First-principles data

1. Zn in the symmetric tilt Σ3(111)/[1-10] GB of fcc Ir, one segregated atom for every 0.77 nm² of boundary: r²SCAN (remark: this method missed its lab check) segregation energy at the preferred site with respect to the substitutional position in bulk Ir (negative = exothermic) -0.20 eV
2. magnesium at the coincidence-lattice interface of iridium (111) with the (0001) face of β-phase Si3N4, 1 solute per 1.60 nm², 25:3 surface unit cell match, twist angle 30°, Si3N4 strain 3.2% and 3.2%: r²SCAN (remark: not checked against measurements; an idealized interface, with no sites tried inside the Si3N4) segregation energy at the preferred site with respect to the substitutional position in bulk Ir (negative = exothermic) -1.62 eV
3. interfacial In in the Ir(111)/Ti-TiN(111) coincidence interface (Ti-terminated TiN), 1 solute per 1.02 nm², 16:13 surface unit cell match, twist angle 13.9°, TiN strain 0.8% and 0.8%: GGA-PBEsol (remark: not checked against measurements; an idealized interface, with no sites tried inside the TiN) segregation energy at the preferred site with respect to the substitutional position in bulk Ir (negative = exothermic) -0.39 eV